SevenNet-0 (machine-learned potential) gives CaCd3Zn [I4mm, No. 107] a volume per atom of 24.3 Å³/atom. GGA-PBEsol gives TiP-type zirconium monoarsenide ([11-20], [0001] shear strain component = +5.4%) a DOS within ~0.2 eV of EF of 0.305 states/eV per atom, a strain energy per atom of 21.88 meV/atom and a σ_shear of 6.504 GPa. MACE-MPA-0 (machine-learned potential) predicts that TaNiAl [P-6m2, No. 187] has a bulk modulus K of 185 GPa. BLYP predicts that MgHg2WN4 [I-42m] (remark: doubtful: it includes the strain energy of another functional's geometry) has an E_f of -0.23 eV per atom. r²SCAN predicts that CdMg3S2Te2 [Pm, No. 6] (biaxially strained by +0.75% in the (001) plane) has a distance from Te to its farthest first-shell neighbor of 2.808 Å and an ε⊥ (normal to the (001) plane) of -0.566 %. r2SCAN0 predicts that RbClF2 [C2/m] has a calculated direct band gap of 6.716 eV. GGA-PBEsol gives MgBeZnSe3 [P3m1, No. 156] a minimum optical phonon frequency ω_min at the Γ point (imaginary modes negative) of 44.34 cm^-1, a relative permittivity εr (electronic contribution, averaged over directions) of 6.035, a mean long-wavelength refractive index of 2.457 and an optical birefringence (extraordinary minus ordinary) of -0.017. GGA-PBEsol gives HfPt2Ga [P63/mmc, No. 194] (biaxially strained by +0.75% in the (11-20) plane) a DOS within ~0.2 eV of EF of 0.423 states/eV per atom, a strain energy per atom of 1.741 meV/atom and an average in-plane stress (σxx + σyy)/2 (tensile > 0) of 2.188 GPa.